Computed values

r2SCAN predicts that the (101) surface of PdAuIn4 (P4/mmm) (3.7 Å film) (remark: doubtful) has a D(E) averaged from about 0.2 eV below to about 0.2 eV above E_F of 0.493 states/eV per atom. PBEsol predicts that the neutral Sb vacancy (V_Sb) (site 3 of 4) in In4AlPSb4 (R3m, No. 160) (30-atom cell) has a D(E) averaged from about 0.4 eV below to about 0.4 eV above E_F of 0.160 states/eV per atom. PBEsol gives a Lu atom occupying a Bi lattice site (Lu_Bi) in rhombohedral BiFeO3 (R3c, No. 161) (1 in 8) a M_tot per cell of 0.000 μB and a maximum site-projected spin moment of 3.529 μB. PBEsol predicts that Pb2Sn2S3Se (R-3m, No. 166) has a calculated HOMO-LUMO gap of 0.000 eV. BEEF-vdW predicts that a Te atom occupying a Br lattice site (Te_Br) (site 2 of 2) in CaH2PbO2Br2 (Cm, No. 8) (1 in 8) has a M_tot per cell of 0.999 μB and a maximum site-projected spin moment of 0.400 μB. In the lab, SnS (Pnma) shows an ionisation energy of 4.71 eV (single crystal, 300 K, XPS). PBEsol predicts that the (001) surface plane of SnS (P4/nmm, No. 129) (23.0 Å film) has a VBM depth below vacuum of 4.2 eV. HSE06 predicts that the (110) surface plane of BaCaZnAs2 (Cmc21, No. 36) (16.7 Å film) (remark: doubtful: it includes the strain energy of another functional's geometry) has a surface energy of 0.9 J/m^2. LDA gives the (001) surface of θ-CuGa2 (P4/mmm) (11.5 Å film) a D(E) averaged from about 0.2 eV below to about 0.2 eV above E_F of 0.392 states/eV per atom. r2SCAN predicts that an Ag atom occupying a Sr lattice site (Ag_Sr) in SrV2O6 (C2/m, No. 12) (1 in 6) has a substitution energy of 7.4 eV. r2SCAN gives a neutral Nb-on-Mo antisite (next to 3 S and 3 Se) in Nb2Mo3S7Se3 (Cm) (45-atom cell, from the pure elements) (remark: doubtful: it includes the strain energy of another functional's geometry) a defect formation enthalpy ΔH_f of -0.6 eV. MACE-MPA-0 (machine-learned potential) predicts that FeCo3Pd2 (P-3m1, No. 164) has a lowest zone-center optical phonon frequency (negative if imaginary) of 56.66 1/cm. r2SCAN predicts that the (100) surface of CaIrFeGe2 (I-4m2) (6.1 Å film) (remark: doubtful: it includes the strain energy of another functional's geometry) has a surface energy of 1.3 J/m^2. r2SCAN+rVV10 predicts that a P atom occupying an O lattice site (P_O) (site 1 of 3) in Mg5ZnO6 (R32, No. 155) (1 in 24) has a M_tot per cell of 1 μB and a maximum site-projected spin moment of 0.422 μB. HSE06 predicts that MnNiSn (P63/mmc, No. 194) has a D(E) averaged from about 0.2 eV below to about 0.2 eV above E_F of 0.273 states/eV per atom, a spin polarization around the Fermi energy of -4.39 % and a maximum site-projected spin moment of 4.238 μB. vdW-DF3-opt1 gives the (0001) surface plane of Au3Cu3Ga (P63/m, No. 176) (4.5 Å film) (remark: doubtful: it includes the strain energy of another functional's geometry) a surface energy of 1.1 J/m^2. r2SCAN+rVV10 predicts that the (110) surface of Ni3CuAl2 (P4/mmm) (8.2 Å film) has a surface energy of 2.0 J/m^2. LDA gives Ti8InPbSn2 (Imm2, No. 44) (remark: doubtful: it includes the strain energy of another functional's geometry) a mixing enthalpy with respect to P-6m2 Ti4PbSn and P-6m2 Ti4InSn of -3.607 meV per atom. PET-OMat-S (machine-learned potential) gives the (101) surface plane of CrAl (P4/nmm, No. 129) (10.6 Å film) a surface energy of 2.3 J/m^2. LDA predicts that Ru4Pt2CoNiAl8 (I4/mmm, No. 139) (remark: doubtful: it includes the strain energy of another functional's geometry) has a mixing enthalpy with respect to P4/mmm Ru2PtCoAl4 and P4/mmm Ru2PtNiAl4 of -0.513 meV per atom. PBEsol gives the (001) surface plane of CaLa2Zn (Immm, No. 71) (6.1 Å film) (remark: doubtful) a D(E) averaged from about 0.2 eV below to about 0.2 eV above E_F of 1.569 states/eV per atom. PBEsol gives Al substituting for Zn in Rb2ZnGeSe4 (I-42m) (1 in 4) a calculated max. energy gap near E_F of 1.377 eV and a calculated HOMO-LUMO gap of 0.000 eV. HISS gives a neutral Pt-on-Mg antisite defect (Pt_Mg) in Mg2PtPd3 (Cmmm, No. 65) (36-atom cell) a D(E) averaged from about 0.4 eV below to about 0.4 eV above E_F of 0.305 states/eV per atom. TASK gives Ga6AsP5 (R3, No. 146) a median of the energy distribution of optical transitions of 5.462 eV. HSE06 predicts that the (10-10) surface of CsK2At3 (P-3m1) (9.0 Å film) has a surface energy of 0.2 J/m^2.